| Compound | Case | Method | Remark | Result |
|---|---|---|---|---|
| interstitial H in amorphous In-Y oxide (In:Y = 5:1) | Fermi level at the conduction band minimum, against ½H2 | DFT-HSE06 | a learned potential made the glass; not checked against measurements | root-mean-square deviation of the formation energy from its site average, charge +1 0.26 eV; standard deviation σ of the site-resolved formation energies at charge -1 (hydridic H only at charge -1) 0.35 eV |
| the reactant complex of the gas-phase ligand exchange SiH2ClCH3 + AlH3 → SiH3Cl + AlH2(CH3) | singlet | ωB97X-D3(BJ) | - | Al-C internuclear distance for the bond formed in going from reactants to products 3.71 angstrom; Al-C MBO (bond formed on reaction) 0.00 |